We ran r2SCAN on HSE06 geometries on the point defect Ni_B in cubic boron nitride (charge +1, spin 1, about Cs symmetry, nucleus: B with 4 N at 1.53 to 1.57 Å, 2.61 Å from the atom with the most spin, mean of 2 alike) (remark: in a test radical the isotropic part was over 25% off the all-electron value) and found that its isotropic component of the boron-11 hyperfine interaction is -3.21 MHz and its axial part b of the boron-11 hyperfine tensor (where A∥ = a + 2b) is 1.33 MHz.